Calculated properties

Q: What does HSE06 (partly with r2SCAN force constants) + T-matrix and Boltzmann transport give for Hᵢ in 4H-carborundum (4H phase, defects with charge -1, ignoring phonon scattering by free carriers, mean over crystal directions) (remark: the same calculation in r2SCAN missed its lab check on dopants that give free carriers; the defect's scattering is probably a little low)?
A: The defect density required to reduce the lattice thermal conductivity by 10% at room temperature is 1e+19 per cm³ and the defect density required to reduce the lattice thermal conductivity by 50% at room temperature is 2.1e+20 per cm³.